DFT results

Crystal & Space group & Case & Theory & Remark & Electron affinity [eV] & observed \\
\hline
tetragonal PbSnO$_2$ & P4mm & 2D slab, 2-layer & rev-vdW-DF2 & doubtful & 4.52 & - \\
(0001) hexagonal K$_3$P surface & P6$_3$/mmc & 15.2 Å thick film & GGA-PBE & - & 1.86 & - \\
1T-HfS2 & P-3m1 & sheet, 4 layers & r²SCAN+D3(BJ) & - & 5.13 & - \\
(100) orthorhombic Si$_2$CN$_4$ surface & Aea2 & 13.8 Å thick film & PBE+D3 & - & 3.05 & - \\
rhombohedral Na$_2$ReI$_6$ & R-3 & 2D slab, layer count 1 & rev-vdW-DF2 & - & 5.34 & - \\
orthorhombic tridymite (SiO$_2$) & C222$_1$ & (110) slab, 13.1 Å thick film & HSE06@PBE & - & 4.14 & SiO2 (phase not stated): electron affinity 0.9 eV \\
ScCu2InO4 & P-3m1 & (11-20) surface, 6.4 Å film & LDA & - & 4.18 & - \\
Sb4S3Te3 & Cm & sheet, 2 layers & revPBE+D3 & doubtful & 5.15 & - \\
(010) orthorhombic InGa$_2$Al$_2$As$_5$ surface & Imm2 & 4.0 Å thick film & LDA & - & 4.06 & - \\
(110) tetragonal TiSiO$_4$ surface & I4$_1$md & 8.8 Å thick film & GGA-PBE & - & 5.43 & - \\
(11-20) hexagonal BaAgAs surface & P6$_3$/mmc & 9.1 Å thick film & GGA-PBEsol & - & 2.96 & - \\
(0001) rhombohedral CoAlO$_3$ surface & R-3 & 8.6 Å thick film & TPSS & - & 5.41 & - \\
(11-20) rhombohedral ordered AgBr$_{0.5}$I$_{0.5}$ surface & R3m & 6.7 Å thick film & GGA-PBEsol & - & 3.84 & - \\
In3GaP4 & Cm & (010) surface, 8.2 Å film & r²SCAN+rVV10 & - & 3.91 & - \\
HfZrSe4 & P21/m & (010) surface, 4.0 Å film & GGA-PBE & - & 4.42 & - \\
(11-20) trigonal ordered Ga$_{0.5}$Al$_{0.5}$N surface & P3m1 & 7.9 Å thick film & GGA-PBE & - & 3.64 & - \\